| Formula | Space group | Functional | E_f [eV per atom] |
|---|---|---|---|
| Y5Al2Bi | #140 | r²SCAN+rVV10 | -0.56 |
| h-YMnO3 | #185 | DFT-r2SCAN | -3.04 |